Calculated properties

KInBr3 (P-3), Ga incorporated on the In sublattice (Ga_{In}) (site 2 of 2), 1 of 8 replaced / hybrid DFT (HSE06) / ΔE_sub 0.10 eV
Mg4ZnSe5 (R3m), (11-20)-oriented surface, 4.1 Å slab / N12-SX / electron affinity (EA) 2.78 eV
LiO2 (Pbca), (001)-oriented surface, 3.7 Å slab / vdW-DF-cx / ionization potential 6.17 eV
CuFeI4 (C2), Mn incorporated on the Fe sublattice (Mn_{Fe}), 1 of 6 replaced / r²SCAN+rVV10 / net spin magnetic moment per cell 0.999 μ_B / largest local magnetic moment (spin contribution) 4.377 μ_B